{"formula": "TiNbSnS6", "sg": "P-31c, no. 163", "xc": "r2SCAN+D3(BJ)", "remark": "doubtful: the average over energy may be far from the value at the Fermi level itself, and can even change the other way", "N(E) within ~0.4 eV of E_F [states/eV per atom]": 0.255}
{"formula": "C12H8Br2AuN4", "sg": "P-1", "xc": "rVV10", "remark": "doubtful: a missing or small moment may come from starting with too little spin, or none", "N(E) within ~0.4 eV of E_F [states/eV per atom]": 0.104}
{"formula": "Ti2Cr6C4AsP3", "sg": "Cm, no. 8", "case": "lattice parameters set to Ti2V6C4AsP3 values", "xc": "HSE12s", "N(E) within ~0.4 eV of E_F [states/eV per atom]": 0.281, "spin polarization near E_F [%]": 6.51, "max. atomic spin moment m_s [Bohr magnetons]": 2.802}
{"formula": "Ca3CrN3", "sg": "Cmcm, no. 63", "xc": "SCAN+rVV10", "N(E) within ~0.4 eV of E_F [states/eV per atom]": 0.205, "spin polarization near E_F [%]": 56.22, "max. atomic spin moment m_s [Bohr magnetons]": 0.841}
{"formula": "Ga5B2P4Sb3", "sg": "R3m, no. 160", "xc": "LDA", "N(E) within ~0.4 eV of E_F [states/eV per atom]": 0.088}
{"formula": "ZrNH", "sg": "P4_2/mmc, no. 131", "xc": "HSE06", "N(E) within ~0.4 eV of E_F [states/eV per atom]": 0.087}
{"formula": "Ni2Pd4Cu3Sn3", "sg": "P3m1", "case": "at 2 GPa", "xc": "r2SCAN", "N(E) within ~0.4 eV of E_F [states/eV per atom]": 0.453}
{"formula": "FePb4", "sg": "P4/mcc, no. 124", "xc": "r2SCAN", "remark": "doubtful", "N(E) within ~0.4 eV of E_F [states/eV per atom]": 0.523, "largest normal-mode wavenumber at the simulation cell's Brillouin-zone center [cm-1]": 163.2}
{"formula": "MoTa2SnSe8", "sg": "P2/m, no. 10", "xc": "r2SCAN", "N(E) within ~0.4 eV of E_F [states/eV per atom]": 0.258}
{"formula": "Ta11W", "sg": "Cmmm", "case": "+1.5% biaxial strain in the (001) plane", "xc": "r2SCAN", "N(E) within ~0.4 eV of E_F [states/eV per atom]": 1.186, "ΔE vs. the undeformed cell [meV per atom]": 6.084, "average in-plane normal stress (+ tensile, − compressive) [GPa]": 3.724}
{"formula": "CoFeBi2O8", "sg": "Cmmm, no. 65", "xc": "r2SCAN", "remark": "doubtful", "N(E) within ~0.4 eV of E_F [states/eV per atom]": 0.210, "spin polarization near E_F [%]": -12.66, "max. atomic spin moment m_s [Bohr magnetons]": 2.211}
{"formula": "Ti8FeCo3In4", "sg": "P1", "case": "at 8 GPa", "xc": "HSE06", "N(E) within ~0.4 eV of E_F [states/eV per atom]": 0.468}
{"formula": "Co2Pt2Ni3Al7", "sg": "P4/mmm, no. 123", "case": "under biaxial strain of -2% in the (001) plane", "xc": "r2SCAN", "N(E) within ~0.4 eV of E_F [states/eV per atom]": 0.384}
{"formula": "NbMnFeGa", "sg": "P-43m, no. 215", "xc": "PBEsol", "N(E) within ~0.4 eV of E_F [states/eV per atom]": 0.858, "spin polarization near E_F [%]": -54.47, "max. atomic spin moment m_s [Bohr magnetons]": 1.017}
{"formula": "Bi2Ir2O7 pyrochlore", "case": "ε_[111] = +1.6%, uniaxial", "xc": "r2SCAN", "N(E) within ~0.4 eV of E_F [states/eV per atom]": 0.337, "ΔE vs. the undeformed cell [meV per atom]": 2.196, "longitudinal stress in uniaxial tension (+) or compression (−) [GPa]": 3.738}
{"formula": "Ag8CuSn3", "sg": "P3m1", "case": "at 2 GPa", "xc": "HSE06+D3(BJ)", "remark": "doubtful", "N(E) within ~0.4 eV of E_F [states/eV per atom]": 0.230}